Simulation summary

1. gaseous As(NMe2), name: (dimethylamido)arsenic: CCSD(T)//ωB97X-D3(BJ) (remark: not checked against measurements; a ground state's spin is unsure; spin-contaminated) first vertical ionization energy 6.99 eV
2. adsorbed H₂ on Mo(110) with preadsorbed Br at 6.2 atoms/nm², lateral cell area: 1.12 nm²: rev-vdW-DF2 (remark: this method missed its lab check on clean surfaces; it may split as it lands) change in adsorption energy relative to the clean surface (positive = weaker binding) 0.08 eV
3. wurtzite AlN with an In cation site fraction of 25% and every dopant column along c fully occupied, no applied stress or strain, Al₃₆In₁₂N₄₈ cell, mono-domain: r²SCAN+rVV10 (remark: not checked against measurements) elastic tensor component C11 345 GPa, elastic tensor component C12 136 GPa, elastic tensor component C13 105 GPa, elastic tensor component C33 345 GPa, elastic tensor component C44 97 GPa
4. L21 Cu₂TiAl: r²SCAN + Boltzmann transport with electron-phonon scattering (remark: this method missed its lab check) intrinsic (phonon-limited) resistivity ρ at 295 K 15.5 uOhm cm, electron mean free path λ at 295 K, from the ρλ product and the phonon-limited resistivity 7.42 nm
5. dissociation of adsorbed CH₃CH into adsorbed CH₂CH and H on the N/Ti-terminated TiN(100) surface: rev-vdW-DF2 d_TS(C-H), breaking bond 1.74 Å, imaginary frequency of the transition state (magnitude, rigid slab) 535 cm⁻¹, net QTAIM charge on the adsorbate in the transition state -0.86 e, ZPE correction to the forward barrier -0.16 eV
6. reaction Rh(EtCp)(CO)2(g) + 41/2 H2O2(g) → Rh(s) + 9 CO2(g) + 25 H2O(g): ωB97M-V with measured sublimation enthalpies (remark: this method missed its lab check) enthalpy of reaction at 298 K -67.75 eV
7. amorphous GaZnO_x (Ga/Zn = 1/5), O atom (bonded to 1 Ga and 3 Zn; 3.02 Å from the defect) at interstitial H (charge -1; as H on metal; nearest metals Zn at 1.6 Å, Zn at 1.7 Å, Zn at 3.2 Å, Zn at 3.2 Å and Zn at 3.2 Å): LAK on r²SCAN geometries (remark: such values missed their lab check; a learned potential made the glass; usually not the lowest form at this charge; the sign means little, as η is near 1) ¹⁷O quadrupolar coupling constant C_Q -2.72 MHz
8. tetragonal (P42/nmc) Hf0.75Zr0.25O2 with uncompensated vacancies on 3.12% of the O sites, stress-free, one quasi-random Hf24Zr8O62 cell: DFT (LDA) (remark: the same calculation in r2SCAN+rVV10 missed its lab check; functionals disagree widely) direction-averaged clamped-strain static permittivity 52.2, smallest principal component of the clamped static dielectric tensor 19.1, intermediate principal value of the clamped static dielectric tensor 68.1, highest principal static k value at fixed strain 69.6